Calculated properties

| compound | space group | case | functional | remark | result |
|---|---|---|---|---|---|
| amorphous gallium zinc oxide with an atomic Ga:Zn ratio of 2:1 | - | O atom (bonded to 3 Ga; 3.86 Å from the defect) at interstitial H (charge +1; as a hydroxyl; nearest metals Ga at 2.4 Å, Zn at 2.5 Å, Zn at 2.5 Å, Ga at 2.7 Å and Ga at 2.8 Å) | r²SCAN | not checked against measurements; a learned potential made the glass; without the cell's charged background, about 0.2 eV higher per unit of positive charge; with the core hole its sign may differ | initial-state O 1s binding-energy shift (relative to its element's mean in the defect-free film) 0.36 eV; initial-state O 1s binding-energy shift (relative to the same atom without the defect) 0.04 eV |
| amorphous InGaZnO4 | - | Ga atom (bonded to 4 O; 3.33 Å from the defect) at an O vacancy holding two H (charge 0; as two H on metals; the missing O was bonded to 1 Ga and 3 Zn; nearest metals Zn at 1.7 Å, Zn at 1.9 Å, Zn at 2.5 Å, Ga at 3.1 Å and In at 3.4 Å) | r²SCAN | such values missed their lab check; a learned potential made the glass; the sign means little, as η is near 1 | quadrupole coupling C_Q of ⁷¹Ga -8.7 MHz; field-gradient asymmetry η 0.96 |
| a Ge dangling bond (backed by two Ge and one O) with added F near the interface of GeO2 on Ge(001) | - | 0.8 Å into the Ge from interface 1 | HSE06 | one site in one model; the site was built around H, so may be tight; a lower structure may be missing; not checked against measurements | binding energy (positive if bound) relative to interstitial F 7.5 Å into the Ge (Fermi level at the VBM of Ge) 2.08 eV; binding energy (positive if bound) relative to interstitial F 7.5 Å into the Ge (Fermi level at mid-gap of Ge) 1.87 eV; binding energy (positive if bound) relative to interstitial F 7.5 Å into the Ge (Fermi level at the CBM of Ge) 1.21 eV |
| reaction Co(acac)* → Co(CH3C(O)CHC(CH2)O)* + H* on Si-terminated CoSi2(111) | - | acac: acetylacetonate | r²SCAN+rVV10//rev-vdW-DF2 | the same calculation in rev-vdW-DF2 missed its lab check | activation barrier from the adsorbed reactant 1.05 eV |
| Si substituting for Al at the Σ3 (111)[1-10] symmetric tilt grain boundary in CsCl-type IrAl | - | most stable site, one solute atom per 0.62 nm² | r²SCAN | - | shortest Si-Ir distance from the solute 2.43 Å; shortest Si-Al distance from the solute 3.05 Å; Bader charge of the Si solute 1.34 e; Voronoi volume of the Si solute 14.5 Å³ |
| a-HfO2 (6.7 OH/nm²) | - | reaction O-H* + HfCp(NMe2)3 → O-Hf(C5H5)(NMe2)2* + HNMe2 (HfCp(NMe2)3 = (cyclopentadienyl)tris(dimethylamido)hafnium) at a full inhibitor layer of methanethiol (bound by MeSH + OH* → CH3S* + H2O; 3.3 per nm²), 1.19 nm² cell | ωB97M-V//r²SCAN+rVV10 | not checked against measurements; a spectator ligand has slipped on or left its metal; one patch of a glass that a learned potential made; the top may be a constrained point on the way into the layer | transition-state energy (relative to the separated reactants) 0.76 eV; activation barrier (from the adsorbed state) 1.93 eV; shift of the transition-state energy by the inhibitor (inhibited less uninhibited surface, each at its best site) 2.57 eV |
| gaseous SF | - | name: sulfur monofluoride | ωB97M-V//ωB97X-D3(BJ) | - | change in the cation's energy on relaxing from the neutral's geometry -0.16 eV; change in the anion's energy on relaxing from the neutral's geometry -0.18 eV |
| HfCl4 adsorbed on OH-terminated amorphous SiO2 (4.1 OH nm⁻²) | - | coverage 0.69 per nm², intact | HSE06-D3//r²SCAN+rVV10 | the same calculation in r2SCAN+rVV10 missed its lab check; distant slab atoms move, so it may depend on the cell's size; one small patch, and a learned potential made the glass; the surface is metastable, as it has a lower form | adsorption energy (negative if bound) -1.36 eV |
| the reaction O2* → 2 O* on Ir(111) precovered with 1.9 CH2CHCH2 per nm² | - | 1.03 nm² cell | r²SCAN+rVV10//rev-vdW-DF2 | the same calculation in rev-vdW-DF2 missed its lab check on clean surfaces' barriers; any barrier to entering the layer is left out | energy of the transition state relative to the gas-phase reactant -1.54 eV |
| Ni2VGa | Fm-3m | r2SCAN structure | r²SCAN + SOC + Boltzmann transport with a constant mean free path | the same calculation in r2SCAN missed its lab check; the lattice has imaginary phonons at 295 K in one or more functionals | ordinary weak-field Hall coefficient at 295 K (negative if electron-like) 2.59 ×10⁻¹⁰ m³/C |
| free-standing Hf0.5Zr0.5O2 slab (parent phase: polar orthorhombic Pca21, orientation: (011), cation layers: 8) | - | polar axis c, Hf and Zr in alternate planes, at -1.5% biaxial strain, bare, faces named by its polarization as cut | r²SCAN+rVV10 | not checked against measurements; the film left that phase as it relaxed, and what it became depends on the search | mean bond length of O bound to 3 cations (at the polarization's negative face) 2.13 Å; mean Bader charge of O bound to 3 cations (at the polarization's negative face) -1.31 e |
| V_O defect in a stack of a-HfO2 sandwiched between TaN(001) electrodes, with added O at an areal density of 4.8 nm⁻² | - | 2.0 Å from the electrode's outer plane at interface 2, at a site bonded to 2 Hf + 1 Ta, 8.0×10¹³ per cm² | r²SCAN | one site in one model; the defect moves or rebonds away from this site; not checked against measurements | formation energy at the electrode's Fermi level (against O2 molecules) 5.03 eV; scavenging energy to move this site's O into the electrode (negative if favourable) (in a vacancy of N that the electrode already has) 3.12 eV; energy to move this site's O to the nearer interface (negative if favourable) 2.17 eV |
| HfO2/SiO2 (both amorphous) between (001)-oriented TiN electrodes with O added at an areal density of 1.7 nm⁻² | - | Si on Hf's site (3.4 Å into the amorphous HfO2 from the electrode's outer plane; nearest its centre are Si at 0.0 Å, O at 1.6 Å and O at 1.7 Å) in a stack | PBEsol on r²SCAN geometries | atoms' shifts narrowly missed their lab check; one small model of the interface; includes a wider rearrangement of the stack | initial-state O 1s binding-energy shift caused by the defect (one atom 1.6 Å from the defect's centre) 0.56 eV; initial-state O 1s binding-energy shift caused by the defect (mean over 2 atoms 1.7 Å from the defect's centre, the lower in value of 2 sorts there) 0.17 eV; initial-state O 1s binding-energy shift caused by the defect (one atom 1.7 Å from the defect's centre, the higher in value of 2 sorts there) 0.53 eV; initial-state Hf 4f binding-energy shift caused by the defect (one atom 2.8 Å from the defect's centre) 0.06 eV; initial-state O 1s binding-energy shift caused by the defect (one atom 3.1 Å from the defect's centre, the lower in value of 2 sorts there) -0.64 eV; initial-state O 1s binding-energy shift caused by the defect (one atom 3.1 Å from the defect's centre, the higher in value of 2 sorts there) -0.58 eV |
| gaseous InCl(OSiMe3) | - | name: chloro(trimethylsiloxo)indium | ωB97M-V//ωB97X-D3(BJ) | not checked against measurements | adiabatic electron affinity 3.24 eV |
| wurtzite AlN containing 33.3 at.% lutetium relative to total cations | - | (0001) film at +1% biaxial strain, one quasi-random Al32Lu16N48 cell | HSE06 on r²SCAN+rVV10 geometries | this method missed its lab check | calculated band gap (counting any defect levels) 4.22 eV |
| amorphous phase of GeS2 | - | reaction Ge-S + H2O → Ge-OH + H-S of one molecule with one Ge-S bond, at one 2.26 Å bond picked as typical, with the attacked Ge bonded to 4 S, and the leaving S to 2 Ge at an angle of 82° to the bond | transition-state theory on r²SCAN+rVV10 | not checked against measurements; a learned potential made the glass; no tunnelling or back reaction | log10 of the prefactor in s⁻¹ (including the zero-point term, 25 °C) 12.4; log10 of the rate constant in s⁻¹ (once the molecule is beside the bond, 400 °C) 5.8; log10 of the rate per bond in s⁻¹ (in equilibrium with the gas at 1 bar, 400 °C) -1.3; log10 of the prefactor in s⁻¹ (including the zero-point term, 400 °C) 12.0; log10 of the rate constant in s⁻¹ (once the molecule is beside the bond, 900 °C) 8.3; log10 of the rate per bond in s⁻¹ (in equilibrium with the gas at 1 bar, 900 °C) 1.4 |
| CH4 adsorbed on Si-terminated HfSi(210) (axes b < c < a) | - | - | r²SCAN+rVV10//rev-vdW-DF2 | the same calculation in rev-vdW-DF2 missed its lab check | adsorption energy (negative if bound) -0.36 eV |
| a free-standing (100) film of 10 cation layers cut from tetragonal (P42/nmc) ZrO2 | - | indexed on a 3.6 × 3.6 × 5.2 Å cell, bare | r²SCAN+rVV10 | not checked against measurements; it may have no barrier to the lower form; only metastable | spacing between cation layers 1 and 2 (counted from the surface, mean of both faces) 1.506 Å; spacing between cation layers 2 and 3 (counted from the surface, mean of both faces) 1.966 Å; spacing between cation layers 3 and 4 (counted from the surface, mean of both faces) 1.748 Å; spacing between cation layers 4 and 5 (counted from the surface, mean of both faces) 1.825 Å; spacing between cation layers 5 and 6 (counted from the surface, mean of both faces) 1.785 Å |
| zincblende SiC | - | vanadium substitutional on carbon, charge +3, V relaxed off the site, like an interstitial beside a vacancy, no free-carrier scattering | r²SCAN + T-matrix and Boltzmann transport | this method missed its lab check on dopants that give free carriers; the defect's scattering is probably a little low; may not be converged in the phonon mesh | threshold defect concentration (lowering the lattice thermal conductivity at 300 K by 10%) 2.1e+18 cm⁻³; threshold defect concentration (lowering the lattice thermal conductivity at 300 K by 50%) 3.6e+19 cm⁻³ |
| interstitial H defect in the near-interface region of a HfO2/SiO2/Si0.75Ge0.25(001) stack with the Si0.75Ge0.25 strained to match Si | - | 0.4 Å into the Si0.75Ge0.25 from interface 4, the lower (001) face of Si0.75Ge0.25 against SiO2, bonded to 2 Si at charge +1, bonded to 1 Si at charge -1 | HSE06 | one site in one model; this method missed its lab check | effective correlation energy U (charge 0) -0.57 eV |
| a free-standing (0001) film of 2 cation layers cut from wurtzite (P63mc) AlN | - | 2×2 cell, with 1 × (N³⁻ added on the positive face and N³⁻ taken off on the negative face) per 33 Å² cell, faces named by its polarization as cut | LDA on r²SCAN+rVV10 geometries | not checked against measurements; unsure, as the film's gap is nearly or fully closed in r2SCAN+rVV10; the film left that phase as it relaxed, and what it became depends on the search; the phase may yet survive in DFT | excess energy per surface area (mean of both faces, relative to the crystal) 3.218 J/m²; energy relative to the bulk wurtzite (P63mc) phase 1673.4 meV per cation; vacuum level at the polarization's positive face minus that at its negative face 0.42 eV |
| reaction Al(iPr-amd)* → Al* + iPr-amd* on Al/Co-terminated CoAl(110) | - | iPr-amd: N,N'-diisopropylacetamidinate | harmonic transition-state theory on r²SCAN+rVV10//rev-vdW-DF2 | the same calculation in rev-vdW-DF2 missed its lab check on barriers; the program warned about an electronic state; DFT didn't follow the whole path; the slab's lower magnetic state isn't used | log10 of the forward rate constant in s⁻¹ (200 °C) -11.9; log10 of the forward rate constant in s⁻¹ (300 °C) -8.0; log10 of the forward rate constant in s⁻¹ (400 °C) -5.2; log10 of the backward rate constant in s⁻¹ (300 °C, per site at unit coverages) 2.7 |
| Ga2O3 (amorphous) | - | Ga atom (bonded to 4 O; 3.80 Å from the defect) at an O vacancy (charge 0; the missing O was bonded to 2 Ga; nearest metals Ga at 1.3 Å, Ga at 1.6 Å, Ga at 3.0 Å, Ga at 3.5 Å and Ga at 3.7 Å) | r²SCAN | such values missed their lab check; a learned potential made the glass; includes a lasting rearrangement of the glass; the sign means little, as η is near 1 | quadrupole coupling C_Q of ⁷¹Ga -20.1 MHz; field-gradient asymmetry η 0.99 |
| insertion reaction AlH(CH3)2 + SiH2 → AlH(SiH2CH3)(CH3) in the gas phase | - | - | collision theory for hard spheres 5 Å across | not checked against measurements; no saddle was found, and the real rate may be far lower; may be far slower at low pressure | log10 of an upper bound on the rate constant in cm³ molecule⁻¹ s⁻¹ (100 °C, high-pressure limit) -9.3; log10 of an upper bound on the rate constant in cm³ molecule⁻¹ s⁻¹ (200 °C, high-pressure limit) -9.3; log10 of an upper bound on the rate constant in cm³ molecule⁻¹ s⁻¹ (300 °C, high-pressure limit) -9.2; log10 of an upper bound on the rate constant in cm³ molecule⁻¹ s⁻¹ (400 °C, high-pressure limit) -9.2 |